- C14H11ClN4O2S (P-1): r2SCAN+rVV10 m_e* 9.10 m0
- rhombohedral chromium(III) chloride: r2SCAN+U+rVV10 m_e* 5.90 m0
- In2SiSeS2 (No. 12): r2SCAN+rVV10 m_e* 0.55 m0
- CeNi2F8 (No. 12): r2SCAN+U m_e* 47.00 m0
- Mg5ZnCl12 (No. 12): r2SCAN+rVV10 m_e* 1.10 m0
- Fr2PoO3 (No. 147): r2SCAN+rVV10 m_e* 1.10 m0
- CuNiI4 (No. 5): r2SCAN+U+rVV10 m_e* 4.60 m0
- Ag2CdGeS4 (No. 33): r2SCAN m_e* 0.18 m0
- C10H8F6N8O (No. 9): r2SCAN+rVV10 m_e* 11.00 m0
- CsAgPuTe3 (No. 63): r2SCAN+rVV10 m_e* 7.30 m0
- Fr2ScF5 (No. 123): r2SCAN m_e* 0.55 m0
- Rb2USnSe4 (No. 10): r2SCAN+rVV10 m_e* 7.80 m0
- MnTl2SnPo4 (No. 121): r2SCAN+rVV10 m_e* 0.20 m0
- RbMgScF6 (Imma): r2SCAN m_e* 2.80 m0
- CoN2F2 (P-3m1): r2SCAN+rVV10 m_e* 31.00 m0
- NaLaTeS (No. 166): r2SCAN+rVV10 m_e* 1.50 m0
- RbSrCdCl5 (No. 15): r2SCAN+rVV10 m_e* 0.55 m0
- NaCuPuTe3 (No. 63): r2SCAN+rVV10 m_e* 28.00 m0
- BaCuCmS3 (No. 63): r2SCAN m_e* 0.64 m0
- KPbAs (P63mc): r2SCAN+rVV10 m_e* 0.26 m0
- CuScSnS4 (Imma): r2SCAN m_e* 0.21 m0
- Cs2NaRuCl6 (No. 164): r2SCAN+rVV10 m_e* 12.00 m0
- MnFe2F6 (No. 136): r2SCAN+U m_e* 0.53 m0
- Tutton salt Rb2Mn(SeO4)2·6H2O: r2SCAN+U m_e* 0.60 m0